First-principles data

AlCo3V2 (space group P4/mmm, tetragonal) by optPBE-vdW => density of states within about 0.4 eV of the Fermi level 0.940 states/eV per atom, spin polarisation near the Fermi level 45.16 %, largest spin moment on one atom 1.266 μB
SrNi2Si2 (space group I4/mmm) by optB86b-vdW => density of states within about 0.4 eV of the Fermi level 0.591 states/eV per atom
MoNb3S8 (space group R3m, rhombohedral), (0001) biaxial strain, ε = +3% by rVV10 => density of states within about 0.4 eV of the Fermi level 0.719 states/eV per atom, energy relative to the unstrained cell 23.51 meV/atom, mean in-plane stress, positive in tension 6.118 GPa
ZnCuCd2O4 (space group P-42m, tetragonal) by PBEsol+SOC => density of states within about 0.4 eV of the Fermi level 0.421 states/eV per atom, largest spin moment on one atom 0.558 μB, largest orbital moment on one atom, in size 0.132 μB